Calculated properties

* SrPt5Ga3 in #63: r2SCAN meta-GGA absorption cross section per unit volume of a small sphere in water from 400 to 700 nm 19 μm²/μm³, absorption cross section per unit volume of a small sphere in water from 700 to 1350 nm 5.6 μm²/μm³
* Sc3Ru3SiSb2 in #189: r2SCAN meta-GGA absorption cross section per unit volume of a small sphere in water from 400 to 700 nm 12 μm²/μm³, absorption cross section per unit volume of a small sphere in water from 700 to 1350 nm 5.0 μm²/μm³
* La3Pd4Ga4 in #71: r2SCAN meta-GGA absorption cross section per unit volume of a small sphere in water from 400 to 700 nm 17 μm²/μm³, absorption cross section per unit volume of a small sphere in water from 700 to 1350 nm 5.1 μm²/μm³
* La2CuZn16 in R3m: r2SCAN meta-GGA absorption cross section per unit volume of a small sphere in water from 400 to 700 nm 11 μm²/μm³, absorption cross section per unit volume of a small sphere in water from 700 to 1350 nm 4.0 μm²/μm³
* CuAu5Zn4 in #123: r2SCAN meta-GGA absorption cross section per unit volume of a small sphere in water from 400 to 700 nm 19 μm²/μm³, absorption cross section per unit volume of a small sphere in water from 700 to 1350 nm 0.90 μm²/μm³
* CaRh6Sb4 in P-6m2: r2SCAN meta-GGA absorption cross section per unit volume of a small sphere in water from 400 to 700 nm 15 μm²/μm³, absorption cross section per unit volume of a small sphere in water from 700 to 1350 nm 5.1 μm²/μm³
* TiZn2 in #227: r2SCAN meta-GGA absorption cross section per unit volume of a small sphere in water from 400 to 700 nm 19 μm²/μm³, absorption cross section per unit volume of a small sphere in water from 700 to 1350 nm 5.0 μm²/μm³
* Lu5Si3 in #193: r2SCAN meta-GGA absorption cross section per unit volume of a small sphere in water from 400 to 700 nm 14 μm²/μm³, absorption cross section per unit volume of a small sphere in water from 700 to 1350 nm 4.7 μm²/μm³
* Ru3Al2B2 in #65: r2SCAN meta-GGA absorption cross section per unit volume of a small sphere in water from 400 to 700 nm 15 μm²/μm³, absorption cross section per unit volume of a small sphere in water from 700 to 1350 nm 7.1 μm²/μm³
* La3RhAl in #12: r2SCAN meta-GGA absorption cross section per unit volume of a small sphere in water from 400 to 700 nm 16 μm²/μm³, absorption cross section per unit volume of a small sphere in water from 700 to 1350 nm 5.0 μm²/μm³
* La3Ge2Si4 in #12: r2SCAN meta-GGA absorption cross section per unit volume of a small sphere in water from 400 to 700 nm 17 μm²/μm³, absorption cross section per unit volume of a small sphere in water from 700 to 1350 nm 4.9 μm²/μm³
* Hf3Cu4Zn2 in #12: r2SCAN meta-GGA absorption cross section per unit volume of a small sphere in water from 400 to 700 nm 16 μm²/μm³, absorption cross section per unit volume of a small sphere in water from 700 to 1350 nm 5.3 μm²/μm³